Computed values

Compound & System & Method & Remark & Electric quadrupole coupling constant C_Q of the O-17 nucleus [MHz] \\
\hline
a-InGaZnO$_{4}$ at a low density of 5.24 g/cm³ & O atom (bonded to 1 In, 1 Ga and 1 Zn; 3.33 Å from the defect) at interstitial H (charge -1; as H on metal; nearest metals Zn at 1.7 Å, Zn at 1.8 Å, Ga at 3.3 Å, In at 3.5 Å and In at 3.6 Å) & LAK on r²SCAN geometries & such values missed their lab check; a learned potential made the glass; usually not the lowest form at this charge; includes a lasting rearrangement of the glass & 4.52 \\